Within G0W0@r2SCAN (with r2SCAN's spin-orbit coupling added), Ba$_{4}$Hf$_{3}$O$_{10}$ (space group I4/mmm, No. 139) is found to have a calculated excess of the least direct gap over the band gap by G0W0 with spin-orbit coupling of 0.07 eV.